formula, space group, system, functional, remark, "equilibrium activation energy of diffusion by Ni vacancies, from its most stable site (Ni-rich) [eV]", "equilibrium activation energy of diffusion by Al vacancies, from its most stable site (Ni-rich) [eV]", "equilibrium activation energy of diffusion by Ni vacancies, from its most stable site (Al-rich) [eV]", "equilibrium activation energy of diffusion by Al vacancies, from its most stable site (Al-rich) [eV]"
Al3Ni2, "P-3m1, #164", "cadmium impurity atoms dissolved, rich limits set by the pure elements or spontaneous vacancies, ignoring other compounds", RPBE on r²SCAN geometries, the same calculation in r2SCAN missed its lab check; this route is in doubt, 5.90, 2.43, 2.31, 3.80